SnSSe (P63mc), sheet, 3 layers; LAK; hole mass (harmonic mean over directions) 0.450 m_e
BaCuBi (P-6m2, No. 187); HSE06; density of states within about 0.4 eV of the Fermi level 0.104 states/eV per atom
CaY2Ru (P4/mmm, No. 123); PBEsol; bulk modulus 49 GPa
HfV3In2C2 (P3m1), (11-20) surface, 7.6 Å film; r2SCAN; mean distance to the nearest neighbour 2.215 Å; distance between the film's outermost nuclei 6.519 Å; shortest distance between two atoms 1.904 Å
Pd9GaSn2 (P4/mmm, No. 123), Zn_{Pd} defect (site 4 of 4), x_Zn = 2.78%; PBEsol; density of states within about 0.4 eV of the Fermi level 0.483 states/eV per atom
In3Al4As4Sb3 (P1, No. 1), V_{As}[0] defect (site 3 of 4), pure-element reservoirs, 42-atom supercell; vdW-DF3-opt1 (remark: doubtful: it includes the strain energy of another functional's geometry); formation energy 2.33 eV
MnBiO4, slab cut parallel to the (110) plane, ~8 Å thick, indexed on the ordered crystal's axes, outermost O replaced by S; PBEsol; work function 5.30 eV
Cs2NH5 (Cm, No. 8); r2SCAN; volume 20.6 Å³ per atom